r2SCAN run on O3 Ti1 V1 in R3c, rhombohedral finished: compression modulus = 213 GPa
r2SCAN run on C1 N4 Nb2 Ti3 in R-3m, rhombohedral finished: mean atomic volume = 10 A^3/atom
r2SCAN+U run on FeSn2SbO8 in Cmmm finished: mean atomic volume = 12 A^3/atom
r2SCAN run on Ag1 K1 O14 Si4 Ta2 in Cmm2, orthorhombic finished: density ρ = 4.61 g/cm³, decomposition energy (negative if stable) = 16 meV/atom, cohesive energy of the solid = 6.37 eV per atom
PBEsol, from the optical spectrum run on Al1 Mg1 N8 Ti6 in Fm-3m, cubic, wavelength: 633, thickness: 10 finished: Drude plasma energy ħω_p = 5.75 eV
r2SCAN run on Ga12 Mg1 N2 in R-3m, rhombohedral, no spin finished: computed energy band gap = 0.0 eV
HSE06 run on Cd1 Ga1 In1 O6 Sn1 in R3, rhombohedral finished: computed energy band gap = 2.9 eV
HSE06 run on B2 Co1 Cr1 O6 in R-3, rhombohedral, temperature: 300 (remark: without scattering by spins) finished: κph at 300 K along the most thermally conductive direction, from the BTE at the HSE06 level = 54.13 W/mK, κL,avg (300 K, isotopically pure, BTE, HSE06) = 52.34 W/mK, 300 K lattice thermal conductivity (LTC) along a from the Peierls–Boltzmann equation using HSE06 = 54.13 W/mK, lattice thermal conductivity along the b axis at 300 K from the Boltzmann transport equation with HSE06 = 54.13 W/mK, c-axis κl at T = 300 K obtained by solving the BTE at the HSE06 level = 46.42 W/mK